[DFT (r2SCAN)] BiNb₅O₄ in P4/mmm: cell volume per atom = 15.3 Å^3/atom
[r²SCAN+rVV10] δ-Sb₂Te: net transport spin polarization along the majority-spin direction = 0.00 %, root-mean-square Fermi speed ⟨v_F²⟩^(1/2) = 5.60 10⁵ m/s, lowest plasma frequency ω_p along any direction = 0.66 eV, electron mean free path–resistivity product λρ_0 = 245.3 10⁻¹⁶ Ω m², ρλ along the best axis = 186.0 10⁻¹⁶ Ω m², resistivity × electron MFP, worst axis = 677.1 10⁻¹⁶ Ω m²
[r²SCAN+U] CuNi4O5 in C2/m: mass per unit volume = 6.81 g/cm3
[r²SCAN+U+rVV10] V(O2)F3 in Cmcm: cell volume per atom = 13.1 Å^3/atom
[hybrid DFT (HSE06)] ZnO2 in Pa-3: calculated min. direct gap = 4.64 eV, mass per unit volume = 5.55 g/cm3, formation energy with respect to competing phases = 255 meV/atom [experiment: density 5.6 g/cm³ (cubic, X-ray density, Z = 4)]
[r²SCAN+rVV10] NaCuMo₂N₄ in R-3m: formation enthalpy = -0.39 eV per atom
[r²SCAN+rVV10] chalcopyrite lithium aluminum telluride: mass per unit volume = 4.05 g/cm3, formation energy with respect to competing phases = -56 meV/atom, cohesive energy per atom = 3.42 eV per atom
[derived from HSE06, and from the Bethe-Salpeter equation (on r²SCAN's bands, from G0W0's gap), with any spin-orbit correction] SiO(SeO₃) in P2₁/c: first bright exciton energy with spin-orbit correction = 4.88 eV
[DFT (r2SCAN)] Mg₂VIr₃ in P4/mmm (remark: the magnetic order is undecided): maximum local magnetic moment = 0.73 μB, saturation magnetization = 0.00 T, absolute spin polarisation at the Fermi level = 0.00 %, energy by which FM order is favored over the best competing order = -3 meV per magnetic atom
[DFT (r2SCAN)] Be₂PdSe₂S in P-4m2, temperature: 300: c-axis lattice thermal conductivity at room temperature from the Boltzmann transport equation with r2SCAN = 5.88 W/(m·K)
[r²SCAN+rVV10] (NO)(BF4) in P212121: formation enthalpy = -2.07 eV per atom
[DFT (r2SCAN)] Mg₂Ti₃O₈ in P-1, (001) surface plane: surface energy = 0.93 J/m2